Computed values

Formula; System; Theory; Remark; Formation energy E^f[X^q] of the lowest-energy site, q = +1 [eV]; Formation energy at the most stable site in charge state -1 (hydride only at charge -1) [eV]; Defect formation energy at the lowest-energy site (q = -1, OH beside two trapped electrons) [eV]
hydrogen interstitial in low-density a-InGaZnO4 with a density of 4.75 g cm⁻³; Δμ = 0 relative to ½H2, E_F = CBM, sample 5 with 168 atoms; r2SCAN; "a learned potential made the glass; not checked against measurements"; -1.01; 0.18; 0.08